Computed values

Q: What does PBEsol give for Ba1 In2 O6 Pb1 in R3̄?
A: The elastic stiffness constant C33 is 117.2 GPa, the elastic stiffness constant C44 is 22.34 GPa, the Poisson's ratio ν_H in the Hill approximation is 0.302, the v_L (polycrystal) is 4.584 km s⁻¹, the shear sound speed (polycrystalline) is 2.443 km s⁻¹ and the Debye temperature from elastic constants is 313.8 K.

Q: What does AM05 give for Hg3In3As2PSe3 in Cm (+3% biaxial strain in the (010) plane)?
A: The strain energy per atom is 15.14 meV atom⁻¹ and the avg. in-plane stress (+ = tension) is 2.756 GPa.

Q: What does PET-OMat-S (machine-learned potential) give for Rh2CdHg3 in Cmmm (-3% uniaxial strain along [010])?
A: The lowest zone-center optical phonon frequency (negative if imaginary) is 59.34 cm^-1.

Task: estimate the PBEsol result for Mg2 S3 Te1 Zn2 in Amm2 (under 3 GPa pressure).
Answer: lowest zone-center optical phonon frequency (negative if imaginary) 38.44 cm^-1